DFT results

[PBEsol] Sc2GaN3 [I4/mmm]: volume = 11 Å³/atom